At the r²SCAN level, TiMoGaC in P-6m2, hexagonal shows a bulk resistivity times mean free path along the axis where the product is largest of 34.3 ×10⁻¹⁶ Ω m².

According to HSE, sederholmite (nickel(II) selenide) has a computed band-gap energy of 1.16 eV.

According to r²SCAN, NiCu in P-3m1, trigonal has a reflectivity (450 nm) of 64 %, a reflectivity (550 nm) of 67 %, a reflectivity (633 nm) of 68 % and a reflectivity (650 nm) of 68 %.

At the GW (G0W0 from HSE06) level, Hg2Cd2ZnSe5 in I-4m2, tetragonal shows a computed band-gap energy of 1.06 eV.

According to r²SCAN, Ca2IrGa7 in P-4m2 has a bulk resistivity times mean free path along the axis where the product is largest of 45.2 ×10⁻¹⁶ Ω m².

At the r²SCAN level, PuRhIrGe2 in I-4m2 shows a plasma energy of 3.12 eV, an rms Fermi velocity ⟨v_F²⟩^(1/2) of 3.61 ×10⁵ m/s, a resistivity–mean free path product (ρλ) of 23.2 ×10⁻¹⁶ Ω m², a min. plasma freq. of 2.66 eV, a largest principal plasma frequency of 3.89 eV and a resistivity scaling figure of merit ρλ for the best axis of 17.3 ×10⁻¹⁶ Ω m².

At the r²SCAN level, V6GeP in Pm-3 shows an interband contribution to ε2 at 3 eV of 22 and an interband contribution to ε2 at 5 eV of 8.4.

At the r2SCAN shifted to the HSE06 gap level, BaHf(PO4)2 in C2/m, monoclinic shows a long-wavelength index of refraction of 1.66, a high-frequency dielectric constant of 2.76, a real part of the complex refractive index at 589 nm of 1.68, an optical anisotropy Δn in the long-wavelength limit of 0.036, a birefringence Δn at 589 nm of 0.037 and an Abbe number Vd of 63.

At the r²SCAN level, SmOs2Si2 in I4/mmm, tetragonal shows a real part of the dielectric function at 633 nm of 1.5 and an ε2 at 633 nm of 9.5.

At the r²SCAN level, CaYAgS3 in C2/m, monoclinic shows an E_form of -1.82 eV atom⁻¹.

At the HSE level, C8H12Br2O4 in P21/c, monoclinic shows a computed direct band gap of 5.74 eV and a computed energy gap including spin-orbit interaction of 5.66 eV.

At the r²SCAN level, VMnAs2 in Pnnm, orthorhombic shows an E_form of -0.54 eV atom⁻¹.